Computed values

crystal, symmetry, system, functional, result
YAG (yttrium aluminium garnet), Ia-3d, Li interstitial (Li_{i}), r2SCAN, "distance from the Li atom to its nearest neighbour, O (charge +1) 1.80 Å"
HfZrO4, Cmmm, Li on Zr's site, HSE06, "distance from the Li atom to its nearest neighbour, O (charge -3) 2.12 Å; displacement of the Li atom from the lattice site (charge -3) 0.06 Å"